the reaction RuCl2(CO)3* → RuCl(CO)3* + Cl* on Al-terminated RuAl(100) precovered with 3.7 Cl per nm², 1.07 nm² cell by RPBE//rev-vdW-DF2 (remark: the barrier may be too high, as the path starts above the reactants' lowest state; the search may have missed a lower arrangement of the layer) => E_TS − E_IS, with the adsorbed reactant as initial state 1.01 eV, transition-state energy referenced to the vapor-phase reactant -1.24 eV